Computed values

According to r²SCAN, hexagonal Zr5Pb3Ge (#193) has an average interband ε₂ between 800 and 2500 nm of 24.
According to r²SCAN, hexagonal Sc2ZrGa6 (#191) has an average interband ε₂ between 800 and 2500 nm of 29.
According to r²SCAN, monoclinic ScHf5C6 (#12) has an average interband ε₂ between 800 and 2500 nm of 27.
According to r²SCAN, cubic Sc4SeS3 (#221) has an average interband ε₂ between 800 and 2500 nm of 2.0.
At the r²SCAN level, Hf2In2C (R-3m) shows an average interband ε₂ between 800 and 2500 nm of 19.
According to r²SCAN, tetragonal NbMnIr2 (#123) has an average interband ε₂ between 800 and 2500 nm of 47.
At the r²SCAN level, orthorhombic SrCu2Au10 (#69) shows an average interband ε₂ between 800 and 2500 nm of 47.
At the r²SCAN level, tetragonal ScMn2Sn2 (#139) shows an average interband ε₂ between 800 and 2500 nm of 29.